First-principles data

Task: estimate the ωB97M-V//ωB97X-D3(BJ) result for gaseous Te(vinyl)Cl (name: chloro(vinyl)tellurium) (remark: not checked against measurements).
Answer: vertical ionization potential 8.25 eV, IP_ad 8.20 eV, vertical EA 0.51 eV, adiabatic electron affinity (EA_a) 1.63 eV and anion VDE 2.71 eV

Task: estimate the r2SCAN ΔSCF result for C on S's site next to a vacancy of W in 2H-WS2 (P63/mmc) (2H polytype, at the measured lattice, charge -2, atom: C with 2 S at 1.79 Å and 2 W at 2.13 to 2.25 Å, part of the defect) (remark: such values missed their lab check).
Answer: C 1s core-level binding energy shift relative to substitutional C on the S site in charge state -2 2.44 eV, initial-state contribution to the C 1s core-level shift relative to substitutional C on the S site in charge state -2 2.08 eV and core-hole screening contribution to the C 1s binding-energy shift with respect to substitutional C_S with charge -2 0.36 eV

Q: What does PBEsol on r2SCAN geometries give for an O vacancy (4.4 Å into the monoclinic HfO2(010) from the electrode's outer plane; nearest its centre are O at 2.0 Å, O at 2.1 Å and Hf at 2.2 Å) in a stack of metal-insulator-metal stack of monoclinic (010) HfO2 with (001) TiN electrodes and an additional oxygen dose of 7.5 × 10¹⁴ atoms/cm² (remark: atoms' shifts narrowly missed their lab check; one small model of the interface)?
A: The defect-induced chemical shift of the oxygen 1s binding energy (initial state, one atom, higher-valued of 2 environments at 2.5 Å from the defect centre) is 0.57 eV, the initial-state O 1s BE with the defect minus that without it, for one atom 2.6 Å from the defect center is 0.40 eV, the initial-state O 1s BE with the defect minus that without it, for one atom 2.8 Å from the defect center is 0.16 eV, the initial-state O 1s BE with the defect minus that without it, for one atom 3.1 Å from the defect center is 0.31 eV, the average initial-state O 1s BE shift due to the defect for 2 atoms 3.2 Å from its center is 0.15 eV and the initial-state Hf 4f BE with the defect minus that without it, for one atom 3.3 Å from the defect center is 0.02 eV.

Q: What does HSE06 on r2SCAN geometries give for a Ga atom (bonded to 4 O; 3.87 Å from the defect) at an O vacancy (charge 0; the missing O was bonded to 2 Ga and 1 Zn; nearest metals Zn at 1.6 Å, Ga at 1.6 Å, Ga at 2.7 Å, Zn at 3.7 Å and Ga at 3.7 Å) in non-crystalline Ga-Zn oxide of metal composition Ga:Zn = 1:1 (remark: such values missed their lab check; a learned potential made the glass)?
A: The NQCC C_Q for Ga-71 is -16.4 MHz.

Q: What does RPBE give for 4-atom Al nucleus on an Ag(111) substrate (unreacted with the surface) (remark: the same calculation in r2SCAN+rVV10 missed its lab check)?
A: The energy of the heaped or upright form less the flat-lying form is 0.44 eV.

Task: estimate the harmonic transition-state theory on rev-vdW-DF2 result for the reaction Ru(CH2CHCHCH2)(PhEt)* → Ru(PhEt)* + CH2CHCHCH2* on Ru(0001) precovered with 0.6 PhEt per nm² (1.59 nm² cell, PhEt: ethylbenzene) (remark: this method missed its lab check on clean surfaces' barriers; DFT didn't follow the whole path; may be too fast, as any rise to the separated fragments isn't counted).
Answer: log10(kf/s⁻¹) at 200 °C 9.0, log10(kf/s⁻¹) at 300 °C 9.8, log10(kf/s⁻¹) at 400 °C 10.5 and log10 of the probability of reaction per impinging gas molecule at 300 °C, provided the layer does not block it 0.0

Task: estimate the LAK on r2SCAN geometries result for a Zn atom (neighbours O at 1.96, 2.01 and 2.10 Å; nearest metal Ga at 2.71 Å; 1.61 Å from the defect) at an O vacancy (charge +1; the missing O was bonded to 1 In, 1 Ga and 2 Zn; nearest metals Zn at 1.6 Å, Ga at 1.9 Å, Zn at 2.3 Å, In at 3.0 Å and Ga at 3.2 Å) in non-crystalline InGaZnO4 (remark: a learned potential made the glass; the structure isn't a minimum in HSE06; this form is never the stable one in HSE06).
Answer: Ns↑ − Ns↓ in the atom's PAW sphere 0.060 electrons, p-orbital spin population in the atom's PAW sphere 0.047 electrons and local d spin magnetization in the PAW sphere 0.006 electrons

Q: What does transition-state theory on HSE06-D3(BJ)//r2SCAN+rVV10 give for the reaction CoCp(CO)2 → Co(C5H5)(CO)* + CO (CoCp(CO)2 = dicarbonyl(cyclopentadienyl)cobalt) on OH-covered Cu2O(100) (5.6 bridging OH per nm²), a model for native Cu oxide (1.43 nm² cell, gas at 10 Pa) (remark: r2SCAN+rVV10 missed its lab check on sticking probabilities; a structure isn't fully relaxed)?
A: The log10 of net reaction events per site per second at 150 °C, disregarding competing reactions is -8.3, the log10 of net reaction events per site per second at 250 °C, disregarding competing reactions is -7.0, the log10 of net reaction events per site per second at 350 °C, disregarding competing reactions is -6.0 and the log10 of net reaction events per site per second at 450 °C, disregarding competing reactions is -5.3.

Task: estimate the harmonic transition-state theory on rev-vdW-DF2 result for the step in which adsorbed MoCl4 and adsorbed SiI3 react to give adsorbed MoCl3 and adsorbed SiClI3 on Si-terminated tetragonal MoSi2(112) (remark: this method missed its lab check on barriers; an adsorbate has partly split; the surface itself rearranges; further bonds break past the saddle).
Answer: log10(k_rev/s⁻¹) at 300 °C, per site at unit coverages -6.8

Q: What does r2SCAN give for polar orthorhombic (Pca21) HfO2 with Ca on 6.25% of the cation sites and compensating vacancies on 3.12% of the O sites ((001) film at -2% biaxial strain, one quasi-random Hf30Ca2O62 cell) (remark: not checked against measurements)?
A: The unit-cell edge length a is 5.152 Å, the lattice parameter b is 4.933 Å and the c-axis lattice parameter is 5.167 Å.

Task: estimate the HSE06-D3//r2SCAN+rVV10 result for MeNH2 adsorbed on hydroxylated monoclinic HfO2(-111), with 2.3 terminal OH and 2.3 bridging OH per nm² (coverage 0.76 per nm², intact) (remark: not checked against measurements).
Answer: binding energy to the surface (negative if bound) -1.59 eV

Q: What does rev-vdW-DF2 give for a single substitutional As impurity in the surface plane of Rh(111) (remark: this method missed its lab check on pure metals)?
A: The substitution energy of As for Rh (As referenced to gas-phase AsH3 minus 3/2 H2, Rh to solid Rh) is -2.24 eV and the segregation energy relative to the equivalent site 4.3 Å below the surface (negative if this site is favored) is -1.46 eV.